r²SCAN on r²SCAN+rVV10 geometries run on bare α-Al2O3(0001), surface O atom (bonded to 2 Al, and to Si of the adsorbate; 0.3 Å above the adsorbate-free surface's top heavy atom) beside intact adsorbed SiH3Cl, coverage 0.73 per nm² (remark: partly dissociated, with a bond stretched by over 18%; at best metastable, as a reacted form is lower; a bond of the surface opens) finished: Bader charge of O (ground state) = -1.67 e, Bader charge of O (with the core hole, counting its charge) = -0.97 e
r2SCAN meta-GGA run on quartz (SiO2) (space group #154), aluminum–lithium defect pair (Al_Si–Li_i), q = 0 finished: Bader charge of O (mean over 2 atoms 1.3 Å from the defect's centre) = -1.62 e, Bader charge of O (one atom 2.6 Å from the defect's centre) = -1.61 e, Bader charge of O (one atom 2.7 Å from the defect's centre) = -1.61 e, Bader charge of Si (mean over 2 atoms 2.7 Å from the defect's centre) = 3.22 e, Bader charge of O (mean over 2 atoms 3.1 Å from the defect's centre) = -1.63 e, Bader charge of O (mean over 2 atoms 3.5 Å from the defect's centre) = -1.62 e
r²SCAN on r²SCAN+rVV10 geometries run on bare, unpassivated (-111) surface of the monoclinic polymorph of ZrO2, O atom (in C2F3O2; bonded to C, and to Zr of the surface; one of 2 alike) of reacted CF3COOH (split into C2F3O2 (on Zr) and H (on O)), adsorbate coverage of 0.75 per nm² (remark: other products may be lower) finished: Bader charge of O (ground state) = -1.22 e, Bader charge of O (with the core hole, counting its charge) = -0.71 e, adsorbate's gain of Bader electrons with the core hole (which overstates the charge transfer) = 0.21, range of the initial-state O 1s shifts over the like atoms (highest less lowest) = 0.10 eV
r2SCAN meta-GGA run on quartz-type GeO2, phosphorus–vacancy defect pair (P_Ge–V_Ge), q = -1 finished: Bader charge of O (one atom 4.0 Å from the defect's centre) = -1.42 e, Bader charge of O (one atom 4.1 Å from the defect's centre) = -1.25 e, Bader charge of Ge (one atom 4.1 Å from the defect's centre) = 2.56 e, Bader charge of Ge (one atom 4.6 Å from the defect's centre) = 2.53 e, Bader charge of O (one atom 4.7 Å from the defect's centre) = -1.28 e, Bader charge of Ge (one atom 5.0 Å from the defect's centre) = 2.52 e
r²SCAN on r²SCAN+rVV10 geometries run on hexagonal La2O3(0001) hydroxylated to 10.0 OH groups/nm², surface O atom (bonded to 5 La; 3.3 Å below the adsorbate-free surface's top heavy atom) beside the adsorbed product of the step O-AlCl2* + H2O → O-AlCl(OH)* + HCl (earlier: AlCl3 monomer binds at O-H and loses Cl as HCl), adsorbate coverage of 0.83 per nm² (remark: one of several forms of this termination; the surface is metastable, as it has a lower form; the product may have lower forms) finished: Bader charge of O (ground state) = -1.40 e
r²SCAN on r²SCAN+rVV10 geometries run on pristine Cu(111), O atom (in C5O5W; bonded to C; one of 5 alike) of the adsorbed product of the step W(CO)6 → W(CO)5* + CO*, adsorbate coverage of 1.14 per nm² (remark: the product may have lower forms) finished: Bader charge of O (ground state) = -1.15 e, Bader charge of O (with the core hole, counting its charge) = -0.74 e, adsorbate's gain of Bader electrons with the core hole (which overstates the charge transfer) = 0.79, range of the initial-state O 1s shifts over the like atoms (highest less lowest) = 0.12 eV
r²SCAN on r²SCAN+rVV10 geometries run on hydroxylated β-Ga2O3(010) surface with 5.8 terminal and 5.8 bridging OH groups per nm², surface O atom (bonded to 2 Ga; accepting an H bond from N, accepting an H bond from O; 1.7 Å below the adsorbate-free surface's top heavy atom) beside reacted HfCp(NMe2)3 (turned into C11H25HfN3 (with H2 from the slab, on O)), adsorbate coverage of 0.73 per nm² (remark: other products may be lower) finished: Bader charge of O (ground state) = -1.27 e, Bader charge of O (with the core hole, counting its charge) = -0.77 e
r²SCAN on r²SCAN+rVV10 geometries run on hydroxylated anatase TiO2(001), with 4.7 terminal OH per nm², O atom (in C4H11O3Ti; bonded to H and Ti; accepting an H bond from O, donating an H bond to O) of the adsorbed product of the step O-Ti(OEt)3* + H2O → O-Ti(OH)(OEt)2* + EtOH (earlier: Ti(OEt)4 monomer binds at O-H and loses OEt as EtOH), coverage 0.78 per nm² (remark: the real surface's full reconstruction is left out; the product may have lower forms) finished: Bader charge of O (ground state) = -1.24 e, Bader charge of O (with the core hole, counting its charge) = -0.77 e, adsorbate's gain of Bader electrons with the core hole (which overstates the charge transfer) = 0.25
r2SCAN meta-GGA run on monoclinic HfO2 (space group P21/c), Mg on Hf's site next to Mg on Hf's site, charge -2, atom: O with 1 O at 1.49 Å, 1 Mg at 2.04 Å and 1 Hf at 2.20 Å, 2.0 Å from the defect finished: Bader charge of O (ground state) = -0.73 e, change in the Bader charge of O (from the perfect crystal) = 0.56 e
r2SCAN meta-GGA run on W2C (space group #162), O trapped at a vacancy of W, O adjacent to 3 W and 1 C finished: Bader charge of O = -1.11 e, Bader volume of O = 9.9 Å³
r²SCAN on r²SCAN+rVV10 geometries run on dimerized Ge(100) (2×1) fully covered by OH/H pairs, one per dimer, with the OH groups in line along one side of the row, surface O atom (bonded to H and Ge, and to Mg of the adsorbate; 0.1 Å below the adsorbate-free surface's top heavy atom) beside the adsorbed product of the step O-H* + MgCp2 → O-Mg(C5H5)* + CpH, adsorbate coverage of 0.78 per nm² (remark: the product may have lower forms) finished: Bader charge of O (ground state) = -1.33 e, Bader charge of O (with the core hole, counting its charge) = -0.85 e
r²SCAN on r²SCAN+rVV10 geometries run on hydroxylated wurtzite ZnO(0001) surface with 5.6 OH per nm² in bridge sites, surface O atom (bonded to H and Zn, and to Si of the adsorbate; donating an H bond to O; 0.5 Å above the adsorbate-free surface's top heavy atom) beside reacted SiH2I2 (split into SiH2 (on O) and 2 × I (on Zn)), adsorbate coverage of 0.92 per nm² (remark: the slab has an unscreened polarization field; other products may be lower) finished: Bader charge of O (ground state) = -1.51 e, Bader charge of O (with the core hole, counting its charge) = -0.92 e
r2SCAN meta-GGA run on α-SnO (space group P4/nmm), Na on Sn's site next to a vacancy of O, charge +1 finished: Bader charge of O (mean over 2 atoms 2.2 Å from the defect's centre) = -1.33 e, Bader charge of Sn (mean over 2 atoms 2.9 Å from the defect's centre) = 1.25 e, Bader charge of O (one atom 3.0 Å from the defect's centre) = -1.32 e, Bader charge of Sn (one atom 3.2 Å from the defect's centre) = 1.25 e, Bader charge of O (mean over 2 atoms 3.2 Å from the defect's centre) = -1.32 e, Bader charge of Sn (mean over 2 atoms 3.7 Å from the defect's centre) = 1.33 e
r2SCAN meta-GGA run on cubic Sc2O3 (space group Ia-3), F on O's site next to Zr on Sc's site, charge 0, on the Sc site with 6 O at 2.08 to 2.16 Å finished: Bader charge of O (one atom 2.1 Å from the defect's centre) = -1.40 e, Bader charge of O (one atom 2.2 Å from the defect's centre) = -1.40 e, Bader charge of O (one atom 2.3 Å from the defect's centre) = -1.38 e, Bader charge of O (one atom 2.6 Å from the defect's centre) = -1.39 e, Bader charge of Sc (mean over 2 atoms 2.7 Å from the defect's centre) = 2.08 e, Bader charge of Sc (one atom 3.1 Å from the defect's centre) = 2.07 e
r2SCAN meta-GGA run on zircon (ZrSiO4), phosphorus–vacancy defect pair (P_Si–V_O), charge +1, atom: O with 1 P at 1.60 Å and 2 Zr at 2.28 Å, 1.6 Å from the defect finished: Bader charge of O (ground state) = -1.47 e, change in the Bader charge of O (from the perfect crystal) = 0.01 e
r2SCAN meta-GGA run on zircon-type HfSiO4, boron–vacancy defect pair (B_Si–V_O), q = +1 finished: Bader charge of O (one atom 1.5 Å from the defect's centre) = -1.51 e, Bader charge of O (mean over 2 atoms 1.9 Å from the defect's centre) = -1.47 e, Bader charge of Hf (one atom 2.7 Å from the defect's centre) = 2.73 e, Bader charge of O (mean over 2 atoms 3.0 Å from the defect's centre) = -1.48 e, Bader charge of O (mean over 2 atoms 3.2 Å from the defect's centre) = -1.48 e, Bader charge of Hf (one atom 3.3 Å from the defect's centre) = 2.69 e